When Na2V3O6 (C2/m) is calculated with PBE, the total magnetic moment per atom is 0.09 μB/atom.
When hexagonal PtGdSi (No. 194) is calculated with r2SCAN, the total magnetic moment per atom is 0.00 μB/atom.
When YNiSi (Pnma) is calculated with r2SCAN, the total magnetic moment per atom is 0.00 μB/atom.
When rhombohedral FeLa2NaO6 (No. 148) is calculated with r2SCAN+U, the total magnetic moment per atom is 0.00 μB/atom.
When TiSi5O12 (I-4m2) is calculated with r2SCAN, the total magnetic moment per atom is 0.00 μB/atom.
When triclinic S3O5Cl4 (No. 1) is calculated with rev-vdW-DF2, the total magnetic moment per atom is 0.00 μB/atom.
We ran r2SCAN+U on monoclinic PbV3O10P (No. 14) (remark: the magnetic order is undecided) and found that its total magnetic moment per atom is 0.13 μB/atom.
When monoclinic NaBC2 (No. 5) is calculated with r2SCAN, the total magnetic moment per atom is 0.00 μB/atom.
We ran r2SCAN on hexagonal NbBe3N3 (No. 187) and found that its total magnetic moment per atom is 0.00 μB/atom.
When YBiMn2O6 (R3) is calculated with r2SCAN+U, the total magnetic moment per atom is 0.80 μB/atom.
We ran r2SCAN on tetragonal VMnCu2S4 (No. 111) and found that its total magnetic moment per atom is 0.00 μB/atom.
We ran r2SCAN+rVV10 on rhombohedral CsIO3 (caesium iodate) (No. 160) and found that its total magnetic moment per atom is 0.00 μB/atom.
When monoclinic Mo2NbRbTe3 (No. 11) is calculated with r2SCAN, the total magnetic moment per atom is 0.00 μB/atom.
When tetragonal Li2MgSiO4 (lithium magnesium orthosilicate) (No. 82) is calculated with r2SCAN, the total magnetic moment per atom is 0.00 μB/atom.
We ran r2SCAN on hexagonal Na2O2 (disodium peroxide) (No. 189) and found that its total magnetic moment per atom is 0.00 μB/atom.
We ran r2SCAN on tetragonal FeMnLaBaO6 (No. 82) (remark: the magnetic order is undecided) and found that its total magnetic moment per atom is 0.80 μB/atom.